First-principles data

According to DFT (r2SCAN), In replacing Al (site 2 of 4) in NiCu₅Al₄ (space group P3m1) (doped with 8.33% indium) (remark: doubtful) has a net μ_spin per cell of 1.295 μ_B.

According to SOGGA, Ga replacing vanadium (site 3 of 3) in V₃SnO₈ (space group P1) (substitution level 1/9) has a net μ_spin per cell of 7.001 μ_B and a maximum atom-resolved spin moment of 1.123 μ_B.